At the r2SCAN with a full core hole level, an O atom (neighbours Zn at 1.88 Å (which has 4 O), In at 2.07 Å (5 O), In at 2.09 Å (6 O)) in amorphous In-Ga-Zn oxide (In:Ga:Zn = 2:3:1) (defect-free, quenched sample 4, 1 eV broadening, energy scale calibrated to ZnO's measured peak) (remark: such values missed their lab check; a learned potential made the glass) shows an O K-edge absorption threshold (taken at a cross-section of 0.25 Mb) of 531.50 eV, an O K-edge XAS intensity-weighted average energy (IWAE, 528–548 eV) of 538.54 eV, an O K-edge NEXAFS peak position (1st of 4) of 533.4 eV, an O K-edge XAS peak position (peak 2 of 4) of 536.8 eV, an O K-edge absorption peak energy (3rd of 4 peaks) of 540.5 eV and a 4th peak energy in O K-XANES (of 4 peaks) of 543.7 eV.
At the LAK with a full core hole on r2SCAN geometries level, an O atom (neighbours In at 2.06 Å (which has 4 O), In at 2.21 Å (5 O), In at 2.21 Å (6 O), In at 2.37 Å (6 O); 2.76 Å from the defect) at an O vacancy (charge +2; the missing O was bonded to 4 In; nearest metals In at 2.2 Å, In at 2.4 Å, In at 2.5 Å, In at 2.5 Å and In at 3.0 Å) in amorphous In-Ga-Zn oxide (In:Ga:Zn = 3:2:1) (1 eV broadening, energy scale calibrated to ZnO's measured peak) (remark: such values missed their lab check; a learned potential made the glass) shows an O K-edge absorption threshold (taken at a cross-section of 0.25 Mb) of 530.45 eV, an O K-edge XAS intensity-weighted average energy (IWAE, 528–548 eV) of 538.05 eV, an O K-edge NEXAFS peak position (1st of 3) of 533.6 eV, an O K-edge XAS peak position (peak 2 of 3) of 537.7 eV and an O K-edge absorption peak energy (3rd of 3 peaks) of 545.0 eV.
According to LAK with a full core hole on r2SCAN geometries, an O atom (neighbours Ga at 1.80 Å (which has 5 O), Ga at 1.89 Å (6 O), In at 2.14 Å (6 O)) in indium gallium oxide (amorphous, 1 In per 2 Ga) (pristine, quenched model 2, 1 eV broadening, energies calibrated against the measured ZnO peak) (remark: such values missed their lab check; a learned potential made the glass) has an O K-edge absorption threshold (taken at a cross-section of 0.25 Mb) of 532.45 eV, an O K-edge XAS intensity-weighted average energy (IWAE, 528–548 eV) of 539.13 eV, an O K-edge NEXAFS peak position (1st of 2) of 534.8 eV and an O K-edge XAS peak position (peak 2 of 2) of 539.3 eV.
According to r2SCAN with half a core hole, an O atom (neighbours Zn at 1.84 Å (which has 3 O), Zn at 1.89 Å (4 O), Zn at 1.94 Å (4 O); 2.89 Å from the defect) at an O vacancy (charge 0; the missing O was bonded to 1 Ga and 2 Zn; nearest metals Ga at 1.6 Å, Zn at 1.7 Å, Zn at 2.4 Å, Zn at 2.8 Å and Zn at 2.8 Å) in gallium zinc oxide (amorphous, 1 Ga per 5 Zn) (1 eV smearing, energy calibration from the experimental ZnO peak position) (remark: such values missed their lab check; a learned potential made the glass) has an O K-edge absorption threshold (taken at a cross-section of 0.25 Mb) of 531.05 eV, an O K-edge XAS intensity-weighted average energy (IWAE, 528–548 eV) of 538.67 eV, an O K-edge NEXAFS peak position (1st of 2) of 536.5 eV and an O K-edge XAS peak position (peak 2 of 2) of 544.6 eV.
According to r2SCAN with a full core hole, an O atom (of a hydroxyl; neighbours In at 2.25 Å (which has 5 O), In at 2.29 Å (6 O), In at 2.32 Å (6 O); H at 0.971 Å; 0.97 Å from the defect) at interstitial H (charge +1; as a hydroxyl; nearest metals Zn at 2.4 Å, In at 2.6 Å, Zn at 2.8 Å, In at 2.9 Å and In at 2.9 Å) in amorphous In-Zn oxide (In:Zn = 2:1) (1 eV broadening, energy scale calibrated to ZnO's measured peak) (remark: such values missed their lab check; a learned potential made the glass) has an O K-edge absorption threshold (taken at a cross-section of 0.25 Mb) of 533.32 eV, an O K-edge XAS intensity-weighted average energy (IWAE, 528–548 eV) of 539.13 eV, an O K-edge NEXAFS peak position (1st of 3) of 535.0 eV, an O K-edge XAS peak position (peak 2 of 3) of 538.3 eV and an O K-edge absorption peak energy (3rd of 3 peaks) of 543.9 eV.
According to LAK with a full core hole on r2SCAN geometries, an O atom (neighbours Ga at 1.89 Å (which has 4 O), Zn at 1.95 Å (5 O), Zn at 1.96 Å (4 O), In at 2.18 Å (6 O)) in amorphous In-Ga-Zn oxide (In:Ga:Zn = 2:1:3) (defect-free, quenched sample 4, 1 eV broadening, energy scale calibrated to ZnO's measured peak) (remark: such values missed their lab check; a learned potential made the glass) has an O K-edge absorption threshold (taken at a cross-section of 0.25 Mb) of 532.59 eV, an O K-edge XAS intensity-weighted average energy (IWAE, 528–548 eV) of 538.93 eV, an O K-edge NEXAFS peak position (1st of 2) of 534.7 eV and an O K-edge XAS peak position (peak 2 of 2) of 537.3 eV.
At the LAK with a full core hole on r2SCAN geometries level, a hydroxyl's O at interstitial H (charge +1) in InGaZnO4 in a low-density amorphous state at 5.53 g/cm³ (remark: such values missed their lab check; a learned potential made the glass; some sites aren't minima in HSE06; some sites include a lasting rearrangement of the glass) shows a photon energy at which the O K-edge absorption cross-section rises to 0.25 Mb (mean of 37 sites, 1 eV broadening, calibrated on the experimental ZnO peak) of 533.36 eV, a lower end of the range of oxygen K-edge onsets across 37 sites (defined at 0.25 Mb, 1 eV spectral broadening, energy axis calibrated with the measured ZnO peak) of 532.28 eV, an O K-edge onset (σ = 0.25 Mb, 1 eV broadening, calibrated to expt. ZnO peak, max. of 37 sites) of 534.45 eV, a 1σ dispersion in the onset position of the oxygen K absorption edge over 37 sites of 0.57 eV, an O K-edge XANES onset at 0.25 Mb (mean of the 7 sites with 1 Ga and 2 Zn nearest neighbours, broadened by 1 eV, energy scale aligned to the measured ZnO peak) of 533.96 eV and a mean O K-edge absorption onset over the 6 sites bonded to 2 In (cross-section threshold 0.25 Mb, 1 eV broadening, calibrated to the measured ZnO peak) of 532.99 eV.
According to r2SCAN with a full core hole, the mean spectrum of 8 random O atoms in amorphous indium gallium zinc oxide with an atomic ratio of In:Ga:Zn = 1:1:2 (pristine, quenched model 8, 1 eV broadening, energies calibrated against the measured ZnO peak) (remark: such values missed their lab check; a learned potential made the glass) has an O K-edge absorption threshold (taken at a cross-section of 0.25 Mb) of 531.68 eV, an O K-edge XAS intensity-weighted average energy (IWAE, 528–548 eV) of 538.43 eV, an O K-edge NEXAFS peak position (1st of 2) of 534.0 eV and an O K-edge XAS peak position (peak 2 of 2) of 538.2 eV.
At the r2SCAN with a full core hole level, the O atom (of those within 4 Å) whose 1s level changes most at an O vacancy (charge +2) in gallium zinc oxide (amorphous, 1 Ga per 1 Zn) (remark: such values missed their lab check; a learned potential made the glass; most sites include a lasting rearrangement of the glass) shows a mean O K-edge absorption onset over the 5 sites bonded to 3 Ga (cross-section threshold 0.25 Mb, 1 eV broadening, calibrated to the measured ZnO peak) of 532.62 eV, an O K-edge XANES onset at 0.25 Mb (mean of the 5 sites with 3 Ga and 1 Zn nearest neighbours, broadened by 1 eV, energy scale aligned to the measured ZnO peak) of 533.23 eV, an O K-edge XANES onset at 0.25 Mb (mean of the 7 sites with 1 Ga and 2 Zn nearest neighbours, broadened by 1 eV, energy scale aligned to the measured ZnO peak) of 531.92 eV, a centroid of the O K-edge X-ray absorption spectrum between 528 and 548 eV, broadened by 1 eV, aligned to the experimental peak of ZnO and averaged over 36 sites of 538.65 eV, a normalized first moment of the O K-edge XAS over 528–548 eV (1 eV broadening, energy axis aligned to the experimental ZnO peak, lowest of 36 sites) of 538.28 eV and a normalized first moment of the O K-edge XAS over 528–548 eV (1 eV broadening, energy axis aligned to the experimental ZnO peak, highest of 36 sites) of 539.01 eV.
At the r2SCAN with half a core hole level, an O atom (of a hydroxyl; neighbours Ga at 1.86 Å (which has 4 O), Zn at 1.93 Å (4 O); H at 1.001 Å; 1.0 Å from the defect) at interstitial H (charge +1; as a hydroxyl; nearest metals Zn at 2.3 Å, Ga at 2.4 Å, Zn at 2.6 Å, Zn at 2.8 Å and Ga at 3.1 Å) in amorphous Ga-Zn oxide (Ga:Zn = 2:1) (1 eV broadening, energy scale calibrated to ZnO's measured peak) (remark: such values missed their lab check; a learned potential made the glass) shows an O K-edge absorption threshold (taken at a cross-section of 0.25 Mb) of 534.10 eV, an O K-edge XAS intensity-weighted average energy (IWAE, 528–548 eV) of 540.68 eV, an O K-edge NEXAFS peak position (1st of 2) of 541.4 eV and an O K-edge XAS peak position (peak 2 of 2) of 546.8 eV.
At the LAK with a full core hole on r2SCAN geometries level, an O atom (neighbours Ga at 1.84 Å (which has 5 O), In at 2.06 Å (7 O), In at 2.13 Å (6 O)) in indium gallium oxide (amorphous, 2 In per 1 Ga) (pristine, quenched model 2, 1 eV broadening, energies calibrated against the measured ZnO peak) (remark: such values missed their lab check; a learned potential made the glass) shows an O K-edge absorption threshold (taken at a cross-section of 0.25 Mb) of 531.86 eV, an O K-edge XAS intensity-weighted average energy (IWAE, 528–548 eV) of 538.89 eV, an O K-edge NEXAFS peak position (1st of 5) of 533.4 eV, an O K-edge XAS peak position (peak 2 of 5) of 535.2 eV, an O K-edge absorption peak energy (3rd of 5 peaks) of 537.7 eV and a 4th peak energy in O K-XANES (of 5 peaks) of 540.9 eV.
At the LAK with a full core hole on r2SCAN geometries level, an O atom (neighbours Zn at 1.81 Å (which has 3 O), Ga at 1.86 Å (4 O), Zn at 1.99 Å (4 O); 2.44 Å from the defect) at an O vacancy (charge +2; the missing O was bonded to 1 Ga and 3 Zn; nearest metals Ga at 2.1 Å, Zn at 2.4 Å, Zn at 2.4 Å, Zn at 2.6 Å and Zn at 3.3 Å) in gallium zinc oxide (amorphous, 1 Ga per 2 Zn) (1 eV smearing, energy calibration from the experimental ZnO peak position) (remark: such values missed their lab check; a learned potential made the glass; includes a lasting rearrangement of the glass) shows an O K-edge absorption threshold (taken at a cross-section of 0.25 Mb) of 531.42 eV, an O K-edge XAS intensity-weighted average energy (IWAE, 528–548 eV) of 538.45 eV, an O K-edge NEXAFS peak position (1st of 3) of 535.3 eV, an O K-edge XAS peak position (peak 2 of 3) of 544.4 eV and an O K-edge absorption peak energy (3rd of 3 peaks) of 546.6 eV.
According to r2SCAN with a full core hole, an O atom (neighbours Ga at 1.84 Å (which has 4 O), Ga at 1.84 Å (4 O), Zn at 2.06 Å (4 O); 2.35 Å from the defect) at an O vacancy (charge +2; the missing O was bonded to 3 Ga and 1 Zn; nearest metals Zn at 2.3 Å, Ga at 2.4 Å, Ga at 2.5 Å, Ga at 2.6 Å and Ga at 3.2 Å) in gallium zinc oxide (amorphous, 5 Ga per 1 Zn) (1 eV smearing, energy calibration from the experimental ZnO peak position) (remark: such values missed their lab check; a learned potential made the glass; includes a lasting rearrangement of the glass) has an O K-edge absorption threshold (taken at a cross-section of 0.25 Mb) of 532.57 eV, an O K-edge XAS intensity-weighted average energy (IWAE, 528–548 eV) of 538.60 eV, an O K-edge NEXAFS peak position (1st of 3) of 534.5 eV, an O K-edge XAS peak position (peak 2 of 3) of 537.7 eV and an O K-edge absorption peak energy (3rd of 3 peaks) of 543.3 eV.
At the LAK with a full core hole on r2SCAN geometries level, an O atom (neighbours Ga at 1.95 Å (which has 4 O), Ga at 1.95 Å (4 O), In at 2.25 Å (5 O), Zn at 2.32 Å (4 O); 1.58 Å from the defect) at an O vacancy (charge +2; the missing O was bonded to 1 In, 1 Ga and 1 Zn; nearest metals Ga at 1.9 Å, Zn at 2.1 Å, In at 3.0 Å, In at 3.1 Å and In at 3.4 Å) in amorphous indium gallium zinc oxide with an atomic ratio of In:Ga:Zn = 1:2:1 (1 eV smearing, energy calibration from the experimental ZnO peak position) (remark: such values missed their lab check; a learned potential made the glass; the structure isn't a minimum in HSE06; includes a lasting rearrangement of the glass) shows an O K-edge absorption threshold (taken at a cross-section of 0.25 Mb) of 531.90 eV, an O K-edge XAS intensity-weighted average energy (IWAE, 528–548 eV) of 538.14 eV, an O K-edge NEXAFS peak position (1st of 3) of 534.2 eV, an O K-edge XAS peak position (peak 2 of 3) of 537.5 eV and an O K-edge absorption peak energy (3rd of 3 peaks) of 543.1 eV.
According to r2SCAN with half a core hole, an O atom (neighbours Ga at 1.82 Å (which has 4 O), Ga at 1.83 Å (4 O), Ga at 2.18 Å (5 O); 2.43 Å from the defect) at an O vacancy (charge +2; the missing O was bonded to 3 Ga; nearest metals Ga at 1.9 Å, Ga at 2.1 Å, Ga at 2.4 Å, Ga at 3.5 Å and Ga at 3.5 Å) in amorphous Ga2O3 (1 eV broadening, energy scale calibrated to ZnO's measured peak) (remark: such values missed their lab check; a learned potential made the glass) has an O K-edge absorption threshold (taken at a cross-section of 0.25 Mb) of 532.26 eV, an O K-edge XAS intensity-weighted average energy (IWAE, 528–548 eV) of 539.18 eV, an O K-edge NEXAFS peak position (1st of 2) of 535.4 eV and an O K-edge XAS peak position (peak 2 of 2) of 537.5 eV.
At the r2SCAN with half a core hole level, an O atom (of a hydroxyl; neighbours Zn at 1.94 Å (which has 4 O), Zn at 1.97 Å (4 O), Zn at 2.40 Å (4 O); H at 1.014 Å; 1.01 Å from the defect) at interstitial H (charge +1; as a hydroxyl; nearest metals Zn at 2.3 Å, Zn at 2.4 Å, Zn at 2.5 Å, Zn at 2.6 Å and Zn at 3.1 Å) in indium zinc oxide (amorphous, 1 In per 5 Zn) (1 eV smearing, energy calibration from the experimental ZnO peak position) (remark: such values missed their lab check; a learned potential made the glass) shows an O K-edge absorption threshold (taken at a cross-section of 0.25 Mb) of 533.26 eV, an O K-edge XAS intensity-weighted average energy (IWAE, 528–548 eV) of 540.10 eV, an O K-edge NEXAFS peak position (1st of 2) of 536.0 eV and an O K-edge XAS peak position (peak 2 of 2) of 541.0 eV.
According to r2SCAN with a full core hole, an O atom (of a hydroxyl; neighbours Ga at 1.92 Å (which has 4 O), Ga at 1.98 Å (4 O); H at 0.977 Å; 0.98 Å from the defect) at interstitial H (charge +1; as a hydroxyl; nearest metals Ga at 2.4 Å, Ga at 2.5 Å, Ga at 2.5 Å, Ga at 2.6 Å and In at 3.2 Å) in indium gallium oxide (amorphous, 1 In per 1 Ga) (1 eV smearing, energy calibration from the experimental ZnO peak position) (remark: such values missed their lab check; a learned potential made the glass) has an O K-edge absorption threshold (taken at a cross-section of 0.25 Mb) of 534.16 eV, an O K-edge XAS intensity-weighted average energy (IWAE, 528–548 eV) of 539.42 eV, an O K-edge NEXAFS peak position (1st of 2) of 537.2 eV and an O K-edge XAS peak position (peak 2 of 2) of 539.8 eV.
At the LAK with a full core hole on r2SCAN geometries level, a hydroxyl's O at interstitial H (charge +1) in amorphous In-Ga oxide (In:Ga = 1:5) (remark: such values missed their lab check; a learned potential made the glass; some sites include a lasting rearrangement of the glass) shows a photon energy at which the O K-edge absorption cross-section rises to 0.25 Mb (mean of 32 sites, 1 eV broadening, calibrated on the experimental ZnO peak) of 533.93 eV, a lower end of the range of oxygen K-edge onsets across 32 sites (defined at 0.25 Mb, 1 eV spectral broadening, energy axis calibrated with the measured ZnO peak) of 533.32 eV, an O K-edge onset (σ = 0.25 Mb, 1 eV broadening, calibrated to expt. ZnO peak, max. of 32 sites) of 534.87 eV, a 1σ dispersion in the onset position of the oxygen K absorption edge over 32 sites of 0.35 eV, a mean O K-edge absorption onset over the 14 sites bonded to 2 Ga (cross-section threshold 0.25 Mb, 1 eV broadening, calibrated to the measured ZnO peak) of 534.11 eV and an O K-edge XANES onset at 0.25 Mb (mean of the 5 sites with 2 In and 1 Ga nearest neighbours, broadened by 1 eV, energy scale aligned to the measured ZnO peak) of 533.75 eV.
According to r2SCAN with a full core hole, an O atom (neighbours Zn at 1.89 Å (which has 4 O), Zn at 1.90 Å (4 O), In at 2.19 Å (5 O); 3.12 Å from the defect) at an O vacancy (charge 0; the missing O was bonded to 2 In and 2 Zn; nearest metals Zn at 1.5 Å, Zn at 1.6 Å, In at 2.3 Å, In at 2.6 Å and Zn at 2.9 Å) in amorphous In-Zn oxide (In:Zn = 1:2) (1 eV broadening, energy scale calibrated to ZnO's measured peak) (remark: such values missed their lab check; a learned potential made the glass) has an O K-edge absorption threshold (taken at a cross-section of 0.25 Mb) of 531.23 eV, an O K-edge XAS intensity-weighted average energy (IWAE, 528–548 eV) of 538.37 eV, an O K-edge NEXAFS peak position (1st of 3) of 532.9 eV, an O K-edge XAS peak position (peak 2 of 3) of 537.9 eV and an O K-edge absorption peak energy (3rd of 3 peaks) of 543.1 eV.
At the r2SCAN with half a core hole level, an O atom (of a hydroxyl; neighbours In at 2.26 Å (which has 6 O), In at 2.32 Å (5 O), In at 2.41 Å (6 O); H at 0.990 Å; 0.99 Å from the defect) at interstitial H (charge +1; as a hydroxyl; nearest metals In at 2.6 Å, In at 2.7 Å, In at 2.9 Å, In at 3.0 Å and In at 3.2 Å) in indium zinc oxide (amorphous, 5 In per 1 Zn) (1 eV smearing, energy calibration from the experimental ZnO peak position) (remark: such values missed their lab check; a learned potential made the glass) shows an O K-edge absorption threshold (taken at a cross-section of 0.25 Mb) of 532.75 eV, an O K-edge XAS intensity-weighted average energy (IWAE, 528–548 eV) of 539.58 eV, an O K-edge NEXAFS peak position (1st of 2) of 534.8 eV and an O K-edge XAS peak position (peak 2 of 2) of 539.6 eV.
According to r2SCAN with a full core hole, an O atom (neighbours Zn at 2.02 Å (which has 4 O), Zn at 2.02 Å (4 O), In at 2.08 Å (5 O), In at 2.10 Å (5 O); 2.67 Å from the defect) at an O vacancy (charge +2; the missing O was bonded to 4 In; nearest metals In at 2.0 Å, In at 2.3 Å, In at 2.4 Å, In at 2.4 Å and Ga at 3.3 Å) in amorphous indium gallium zinc oxide with an atomic ratio of In:Ga:Zn = 3:1:2 (1 eV smearing, energy calibration from the experimental ZnO peak position) (remark: such values missed their lab check; a learned potential made the glass; includes a lasting rearrangement of the glass) has an O K-edge absorption threshold (taken at a cross-section of 0.25 Mb) of 530.74 eV, an O K-edge XAS intensity-weighted average energy (IWAE, 528–548 eV) of 538.39 eV, an O K-edge NEXAFS peak position (1st of 5) of 531.0 eV, an O K-edge XAS peak position (peak 2 of 5) of 533.9 eV, an O K-edge absorption peak energy (3rd of 5 peaks) of 536.2 eV and a 4th peak energy in O K-XANES (of 5 peaks) of 537.8 eV.
At the r2SCAN with half a core hole level, an O atom (of a hydroxyl; neighbours Ga at 1.97 Å (which has 5 O), Ga at 2.03 Å (5 O); H at 0.976 Å; 0.98 Å from the defect) at interstitial H (charge +1; as a hydroxyl; nearest metals Ga at 2.5 Å, Ga at 2.5 Å, Ga at 2.7 Å, Ga at 2.7 Å and Ga at 2.8 Å) in amorphous In-Ga-Zn oxide (In:Ga:Zn = 1:4:1) (1 eV broadening, energy scale calibrated to ZnO's measured peak) (remark: such values missed their lab check; a learned potential made the glass) shows an O K-edge absorption threshold (taken at a cross-section of 0.25 Mb) of 534.27 eV, an O K-edge XAS intensity-weighted average energy (IWAE, 528–548 eV) of 540.54 eV, an O K-edge NEXAFS peak position (1st of 3) of 536.2 eV, an O K-edge XAS peak position (peak 2 of 3) of 539.7 eV and an O K-edge absorption peak energy (3rd of 3 peaks) of 544.1 eV.
At the r2SCAN with a full core hole level, an O atom (neighbours Zn at 1.98 Å (which has 4 O), In at 2.19 Å (5 O), In at 2.30 Å (4 O), In at 2.34 Å (6 O); 3.65 Å from the defect) at an O vacancy (charge 0; the missing O was bonded to 2 In and 2 Zn; nearest metals Zn at 1.5 Å, In at 1.9 Å, In at 2.0 Å, Zn at 2.9 Å and Zn at 3.5 Å) in amorphous indium gallium zinc oxide with an atomic ratio of In:Ga:Zn = 5:1:3 (1 eV smearing, energy calibration from the experimental ZnO peak position) (remark: such values missed their lab check; a learned potential made the glass; the structure isn't a minimum in HSE06) shows an O K-edge absorption threshold (taken at a cross-section of 0.25 Mb) of 531.16 eV, an O K-edge XAS intensity-weighted average energy (IWAE, 528–548 eV) of 538.00 eV, an O K-edge NEXAFS peak position (1st of 3) of 532.6 eV, an O K-edge XAS peak position (peak 2 of 3) of 536.7 eV and an O K-edge absorption peak energy (3rd of 3 peaks) of 543.5 eV.
At the r2SCAN with a full core hole level, an O atom (neighbours Zn at 1.94 Å (which has 3 O), Zn at 1.98 Å (4 O), Zn at 1.98 Å (4 O), In at 2.16 Å (5 O); 3.17 Å from the defect) at an O vacancy (charge +2; the missing O was bonded to 1 In and 2 Zn; nearest metals In at 2.2 Å, Zn at 2.7 Å, Zn at 2.8 Å, Zn at 2.8 Å and Zn at 3.0 Å) in amorphous indium gallium zinc oxide with an atomic ratio of In:Ga:Zn = 5:1:6 (1 eV smearing, energy calibration from the experimental ZnO peak position) (remark: such values missed their lab check; a learned potential made the glass; includes a lasting rearrangement of the glass) shows an O K-edge absorption threshold (taken at a cross-section of 0.25 Mb) of 532.17 eV, an O K-edge XAS intensity-weighted average energy (IWAE, 528–548 eV) of 538.46 eV, an O K-edge NEXAFS peak position (1st of 3) of 534.1 eV, an O K-edge XAS peak position (peak 2 of 3) of 535.5 eV and an O K-edge absorption peak energy (3rd of 3 peaks) of 541.4 eV.